Simulation summary

At the DFT-r2SCAN level, a (010)-oriented surface of Hf7AsO16 (P1) shows a surface energy of 1.27 J m-2. According to DFT-r2SCAN, a (230)-oriented surface of BeGa2SiN4 (Pc) (remark: may be polar) has a surface energy of 1.97 J m-2. At the r²SCAN+rVV10 level, the (001) surface of Bi2O2Te (I4/mmm) (remark: may be polar) shows a surface energy of 1.17 J m-2. At the DFT-r2SCAN level, a (011)-oriented surface of KNaAg2Zn2Si2O8 (P1) (remark: may be polar) shows a surface energy of 0.68 J m-2. At the r²SCAN+rVV10 level, the (001) surface of SrTiN2 (P4/nmm) shows a surface energy of 0.91 J m-2. According to DFT-r2SCAN, a (111)-oriented surface of NbFeAs (F-43m) (spin-restricted) (remark: may be polar) has a surface energy of 2.17 J m-2. At the DFT-r2SCAN level, a (100)-oriented surface of Ti13Pt19N6 (Pm-3m) shows a surface energy of 1.85 J m-2. At the r²SCAN+U level, a (102)-oriented surface of Ba3CaLa2Fe6O16 (P4mm) (remark: may be polar) shows a surface energy of 1.27 J m-2.